Calculated properties

crystal	case	functional	remark	migration barrier of the Co_Cu–V_Cu complex in the [$\bar{1}$01] direction [eV]	migration barrier of the Co_Cu–V_Cu complex in the [1$\bar{2}$1] direction [eV]	diffusion barrier of the Co interstitial or interstitialcy along [$\bar{1}$01] [eV]	diffusion barrier of the Co interstitial or interstitialcy along [1$\bar{2}$1] [eV]
Co migration along the coincidence-lattice interface of Cu(111) with Si-terminated 3C-SiC(111)	13:9 surface unit cells, twist angle 13.9°, in-plane strain in SiC of -1.4% and -1.4%	RPBE	the same calculation in r2SCAN missed its lab check; an idealized interface	0.94	0.94	1.33	1.33